Computed values

Compound; Space group; Theory; ⟨q_Bader⟩(K) [e]; ⟨q_Bader⟩(Na) [e]; ⟨q_Bader⟩(Bi) [e]; ⟨q_Bader⟩(Cl) [e]
BiNaK₂Cl₆; P2₁/c; r²SCAN+rVV10; 0.87; 0.88; 1.76; -0.73